Simulation summary

* (101)-oriented α-cristobalite SiO2 with a single-silanol surface concentration of 4.9 × 10¹⁴ cm⁻², O atom (in H5O3Si2; bonded to O and Si; accepting an H bond from O) of the adsorbed product of the step O-SiH2(SiH3)* + O3 → O-SiH(SiH3)(OOOH)* (earlier: Si3H8 binds at O-H and loses SiH3 as SiH4), surface concentration Γ = 0.61 nm⁻²: HSE06 ΔSCF on r²SCAN+rVV10 geometries (remark: not checked against measurements; the product may have lower forms; less sure, as electrons probably drifted into a level that the hole pulls down) core-level O 1s binding-energy shift (relative to O bonded to O in gaseous O3) -3.12 eV
* zinc-blende GaAs, N(i), charge 0, C2v symmetry, local vibrational mode: the 2nd highest of 3: RPBE at r²SCAN's lattice harmonic wavenumber (64-site cell, one k-point) 648 cm-1
* gas-phase dissociation LaEt2(OH)⁻ → LaEt2 + OH⁻: ωB97M-V//ωB97X-D3(BJ) (remark: not checked against measurements) dissociation energy at 0 K 3.97 eV
* bare Ru(0001), gain peak (mostly the C-O stretch of CO bonded to W; the lower in wavenumber of 2 such) in the infrared difference spectrum (after less before, reacting groups only, field normal to the surface, 20 cm-1 line width) of the step W(CO)6 → W(CO)5* + CO*, 1.0 nm² cell: r²SCAN+rVV10 (remark: not checked against measurements; the product may have lower forms) infrared intensity gained (per cell, as that of one line of the same height) 15 km/mol
* MgO (Fm-3m), Re(Mg), M_tot = 1 μ_B at q = +4, M_tot = 2 μ_B at q = +3: HSE06 (remark: an unsure charge correction) transition level above valence band (+4/+3) 0.32 eV, transition level below conduction band (+4/+3) 6.22 eV
* amorphous GaZnO_x (Ga/Zn = 2/1), O atom (bonded to 3 Ga; 3.54 Å from the defect) at interstitial H (charge -1; as a hydroxyl; nearest metals Zn at 2.3 Å, Ga at 2.4 Å, Ga at 2.5 Å, Zn at 2.6 Å and Ga at 3.3 Å): r²SCAN (remark: such values missed their lab check; a learned potential made the glass; it may ionize in a larger cell; metals trap two of the electrons) quadrupole coupling C_Q of ¹⁷O 5.62 MHz, field-gradient asymmetry η 0.37
* reaction Co(EtCp)2(g) + Al(CH3)3(g) → CoAl(s) + 19/9 cyclo[C(CHCH3)CHCHCHCH](g) + 11/18 H2(g) + 20/9 CH4(g): rev-vdW-DF2 (remark: this method missed its lab check, putting depositions too far uphill) electronic reaction energy -0.28 eV, reaction free energy with each gas at 1 bar (200 °C) -2.14 eV, reaction free energy with each gas at 1 bar (300 °C) -2.49 eV, reaction free energy with each gas at 1 bar (400 °C) -2.83 eV
* θ-TaN(0001), with a full layer of NH in the places of the next N, band of the N-H stretch of NH bonded to three Ta (12 modes per cell), cell area 0.9 nm²: r²SCAN+rVV10 (remark: not checked against measurements; an idealized termination) infrared intensity (per cell, field normal to the surface) 0.9 km/mol
* oxygen vacancy with incorporated hydrogen near the interface between amorphous ZrO2 and the amorphous Al2O3 beneath it, depth in a-ZrO2 = 1.8 Å, relative to interface 1: TASK (remark: one site in one model; the passivant doesn't stay bonded at the defect; its depth differs with its charge; the same calculation in HSE06 missed its lab check) transition level above valence band of amorphous ZrO2 (+3/+1) 2.34 eV
* bare m-HfO2(001) surface, surface Hf atom (bonded to 6 O; 0.9 Å below the adsorbate-free surface's top heavy atom) beside reacted SiHMe3 (split into C3H9Si (on Hf and O) and H (on Hf)), surface concentration Γ = 0.95 nm⁻²: HSE06 ΔSCF on r²SCAN+rVV10 geometries (remark: its lab check passed, but had no case like this; the surface is metastable, as it has a lower form; its calibration, in a metal, may not carry over; other products may be lower; less sure for a transition metal in a compound) core-level Hf 4f7/2 binding energy (from the vacuum level of the adsorbate-free surface, calibrated to one measured line) 22.06 eV
* cubic Sc2O3, F(O)-Al(Sc) pair, charge +1, on the Sc site with 6 O at 2.12 Å, atom: Al with 5 O at 1.85 to 1.94 Å and 1 F at 2.29 Å, part of the defect: PBEsol ΔSCF on r²SCAN geometries (remark: such values missed their lab check, which had only other elements) core-level Al 2p binding-energy shift (relative to Al on Sc's site at charge 0) 0.39 eV
* B1-phase ZnO with Li occupying 8.33% and Sc occupying 8.33% of cation sites, zero stress, one Zn40Li4Sc4O48 special quasirandom structure (SQS): HSE06 on r²SCAN+rVV10 geometries (remark: the same calculation in r2SCAN+rVV10 missed its lab check) energy relative to the wurtzite phase 138.8 meV per formula unit
* amorphous InGaO_x (In/Ga = 2/1), H atom (neighbours Ga at 1.56 Å (which has 4 O), In at 2.09 Å (5 O); nearest O at 2.45 and 2.45 Å) at interstitial H (charge -1; as H on metal; nearest metals Ga at 1.6 Å, In at 2.1 Å, Ga at 3.0 Å, Ga at 3.1 Å and Ga at 3.4 Å): LAK on r²SCAN geometries (remark: such values missed their lab check, which had only other elements; a learned potential made the glass; usually not the lowest form at this charge) quadrupole coupling C_Q of ²H 0.099 MHz, field-gradient asymmetry η 0.08
* Si3H8(ads) → SiH3SiH2SiH2(ads) + H(ads) on Si-terminated Mo3Si(110), CO-precovered at 3.0 nm⁻², surface cell area 1.35 nm²: harmonic transition-state theory on optB88-vdW//rev-vdW-DF2 (remark: the same calculation in rev-vdW-DF2 missed its lab check on clean surfaces' barriers; it may split as it lands) log10 of the forward rate constant in s⁻¹ (200 °C) 11.4, log10 of the forward rate constant in s⁻¹ (300 °C) 11.8, log10 of the forward rate constant in s⁻¹ (400 °C) 12.1
* amorphous Ga2O3, Ga atom (bonded to 4 O; 3.32 Å from the defect) at an O vacancy with one H 2.3 Å away (charge -1; as H on metal; the missing O was bonded to 3 Ga; the metals nearest to the vacant site are Ga at 1.0 Å, Ga at 1.7 Å, Ga at 3.0 Å, Ga at 3.5 Å and Ga at 3.6 Å): r²SCAN (remark: not checked against measurements; a learned potential made the glass; metals trap two of the electrons; includes a lasting rearrangement of the glass; without the cell's charged background, about 0.2 eV higher per unit of positive charge; with the core hole its sign may differ) initial-state Ga 1s binding-energy shift (relative to its element's mean in the defect-free film) 0.40 eV, initial-state Ga 1s binding-energy shift (relative to the same atom without the defect) -0.06 eV
* (0001) surface of LaF3, reaction La* + 3 F* + 2 Hdmae(g) → La vacancy + LaF(dmae)2(g) + 2 HF(g) (dmae = 2-dimethylaminoethoxide) at a top La atom (originally bonded to 9 F), 1.33 nm² surface cell: r²SCAN+rVV10 (remark: this method missed its lab check on which materials etch) overall reaction energy per atom removed 6.57 eV